Simulation summary

r2SCAN+rVV10 on rescaled rev-vdW-DF2 geometries predicts that substitutional Pd at a site 0.3 Å below the Ru(10-11) surface (remark: the same calculation in rev-vdW-DF2 missed its lab check on pure metals) has a formation energy of substitutional Pd on the Ru site (referenced to the elemental solids) of -0.33 eV and a segregation energy relative to the equivalent site 4.4 Å below the surface (negative if this site is favored) of -0.88 eV.